HSE06 (on a learned potential's structures, which DFT didn't relax again where its forces were small, with any size correction from that potential's own relaxations, and in HSE06's lattice) predicts that rhombohedral Nd2O3 (R-3c, rhombohedral) (ion: H, by: interstitial, directions: 3) has a HSE06-calculated migration energy E_m for 3D diffusion of H_i of 0.53 eV.

a search for hops corrected in HSE06 (with a learned potential, which alone relaxed some or all structures) predicts that cubic In2Ge2O7 (ion: H, by: interstitial, directions: 3) (remark: here with no correction for the supercell's size) has a HSE06-calculated migration energy E_m for 3D diffusion of H_i of 0.46 eV.